With r2SCAN meta-GGA, we obtain for hexagonal ThFe<sub>3</sub>Al<sub>2</sub> (space group P6/mmm) a spin polarization of the current (negative for minority spin) of 0.00 %, a minimum directional plasma frequency of 2.71 eV, a max. eigenvalue of the ω<sub>p</sub> tensor of 3.59 eV, a resistivity–mean free path product of 16.1 10⁻¹⁶ Ω m², a (ρλ)_min (best transport axis) of 11.9 10⁻¹⁶ Ω m² and a ρλ along the worst axis of 19.6 10⁻¹⁶ Ω m².
Calculations on cubic PdAsSe (space group P2<sub>1</sub>3) with revTPSS yield a ΔE<sub>f</sub> of -0.32 eV per atom.